surface-hydroxylated anatase TiO$_2$(001) (4.7 OH_t/nm²), Cl atom (in Cl3Ti; bonded to Ti; one of 2 alike) of the adsorbed product of the step O-H* + TiCl4 → O-TiCl3* + HCl, adsorbed at a surface density of 0.78 × 10¹⁴ per cm² by r2SCAN+rVV10 (remark: the real surface's full reconstruction is left out; the product may have lower forms) => Cl–Ti bond length 2.25 Å, height along the surface normal, measured from the adsorbate-free slab's topmost heavy atom 2.2 Å
clean NiSi(010) (Pnma setting, b the shortest axis), Cl atom (bonded to Ti, and to Ni of the surface) of intact adsorbed TiCl4, adsorbed at a surface density of 0.89 × 10¹⁴ per cm² by r2SCAN+rVV10 (remark: the thin slab distorts; the surface is metastable, as it has a lower form; may be in another magnetic state; at best metastable, as a reacted form is lower) => Cl–Ti bond length 2.35 Å, interatomic distance of the Cl-Ni bond (adsorbate to substrate) 2.28 Å, height along the surface normal, measured from the adsorbate-free slab's topmost heavy atom 2.4 Å